First-principles data

When Sn replacing Ru at the I_2 fault, (0001) plane, in Ru (P63/mmc) is calculated with RPBE on r²SCAN geometries (remark: not checked against measurements; the reference site may not be converged), the ΔE_seg (site adjacent to the fault plane, nearest position, negative = segregation favored) is -0.768 eV.